t-Hf$_{0.5}$Zr$_{0.5}$O$_2$:Ag (P42/nmc) with 6.25% Ag on the cation sublattice and 4.69% charge-compensating V_O on the O sublattice, stress-free, one quasi-random Hf15Zr15Ag2O61 cell
functional: HSE06
remark: not checked against measurements; the tetragonal cell is distorted, and is tetragonal only on average
calculated bandgap (counting any defect levels): 4.76 eV

t-Hf$_{0.5}$Zr$_{0.5}$O$_2$:Mg (P42/nmc) with 6.25% Mg on the cation sublattice and 3.12% charge-compensating V_O on the O sublattice, clamped to the polar phase's (111) plane at -2% biaxial strain, in its own lowest orientation, one quasi-random Hf15Zr15Mg2O62 cell
functional: HSE06 on r2SCAN+rVV10 geometries
remark: not checked against measurements; the tetragonal cell is distorted, and is tetragonal only on average
calculated bandgap (counting any defect levels): 5.74 eV